{"compound": "MgZnO2", "space_group": "P3m1", "system": "(11-20) surface, 6.6 Å film", "method": "GGA-PBE", "surface energy per unit area [J m-2]": 1.10}
{"compound": "Cs2SnCl6", "space_group": "Fm-3m", "system": "(111) surface, 11.5 Å film", "method": "GGA-PBEsol", "surface energy per unit area [J m-2]": 0.08}